Calculated properties

manganese scandium nitride (MnScN$_2$) [P3m1, #156] by r2SCAN => heat of formation -1.14 eV/atom
V$_2$NiCu intermetallic [P2$_1$/m, #11] by r2SCAN => mass density 7.72 g cm⁻³, ΔE vs. competing phases 23 meV per atom, atomisation energy per atom 4.59 eV/atom, density of states at the Fermi level 0.70 per eV per atom
CoSbPO6 [P312] by r2SCAN+U+rVV10 => calculated electronic band gap 3.51 eV
calcium copper oxide (Ca$_3$CuO$_4$) [Pmmm, #47] by r2SCAN => magnetization M 0.00 μB per atom